Computed values

monoclinic HfO$_{2}$, ($\mathrm{In_{Hf}}$ + $\mathrm{Sc_{Hf}}$) complex, charge -1, spin 1/2, about C1 symmetry, nucleus: Sc with 7 O at 2.09 to 2.26 Å, part of the defect, 2.1 Å from the atom with the most spin by DD-PBE0 on HSE06 geometries (remark: a lower, rearranged state exists) -> net spin on the atom (in its Voronoi cell) -0.013 electrons
4H-SiC in P6$_{3}$mc, ($\mathrm{P_{C}}$ + $\mathrm{P_{Si}}$) complex, 4H polytype, charge +1, spin 1/2, on the hexagonal site of C and the quasi-cubic site of Si, about Cs symmetry, nucleus: Si with 4 C at 1.88 to 1.90 Å, 2.78 Å from the atom with the most spin by DD-PBE0 on HSE06 geometries (remark: this charge is never the stable one) -> net spin on the atom (in its Voronoi cell) 0.044 electrons
Si, ($\mathrm{Se_{Si}}$ + $\mathrm{Se_{Si}}$) complex, charge +1, spin 1/2, about D3d symmetry, nucleus: Si with 3 Si at 2.32 to 2.35 Å and 1 Se at 2.40 Å, with the most spin, mean of 6 alike by HSE06 hybrid DFT (remark: probably depends on the cell's size; sensitive to the k-mesh) -> net spin on the atom (in its Voronoi cell) 0.054 electrons, net s spin on the atom (in its PAW sphere) 0.002 electrons, net p spin on the atom (in its PAW sphere) 0.017 electrons, net d spin on the atom (in its PAW sphere) 0.001 electrons
ordered Hf$_{0.5}$Zr$_{0.5}$O$_{2}$ in Pc, $\mathrm{Mn_{Hf}}$ defect, polar orthorhombic phase, Hf and Zr in alternate (001) planes, charge +1, spin 2, about C1 symmetry, nucleus: Zr with 7 O at 2.02 to 2.33 Å, 3.28 Å from the atom with the most spin by r2SCAN on HSE06 geometries (remark: a state with opposed spins is lower; the ground state is unsure) -> net spin on the atom (in its Voronoi cell) 0.004 electrons